Compound	Symmetry	Case	Functional	Remark	Result
Na2LiInBr2Cl4	#1	-0.8% uniaxial strain along [100]	r2SCAN	-	static dielectric constant κ 6.4
SnPtS2Se2	#12	-0.8% uniaxial strain along [001]	rVV10	-	E_strain 0.538 meV/atom; tension-positive uniaxial stress -0.884 GPa
Cu6MgAl	#187	-	PBEsol	-	lowest zone-centre optic mode frequency (negative when imaginary) 106.2 cm^-1; phonon-limited in-plane resistivity ρab at 300 K 6.012 μΩ cm; ρph(300 K) along c 3.787 μΩ cm; electron-phonon coupling strength λ 0.235; 300 K electron mean free path 20.04 nm
PtCl3I	#12	-2.4% biaxial strain in the (001) plane	rVV10	-	cell length a 10.87 Å; unit-cell parameter b 7.467 Å; cell parameter along the c axis 7.980 Å; D_calc 5.701 g/cc; avg. NN distance rNN 2.449 Å; distance from chlorine to the closest atom in its first coordination shell 2.375 Å
YGe2TaO8	#119	-	vdW-DF-cx	-	formation energy per atom -2.49 eV/atom
NaIn3P2Se2	#115	-	MACE-MPA-0 (machine-learned potential)	without LO-TO splitting	highest-frequency Γ mode without LO–TO splitting 315 cm^-1
MgSnBr6	#148	-1.5% biaxial strain in the (0001) plane	r²SCAN+D3(BJ)	-	lowest zone-centre optic mode frequency (negative when imaginary) 56.45 cm^-1; relative permittivity εr (electronic contribution, averaged over directions) 4.574; zero-frequency electronic refractive index (directional average) 2.139
Na2SeI4	#139	-	r2SCAN	-	formation energy per atom -0.88 eV/atom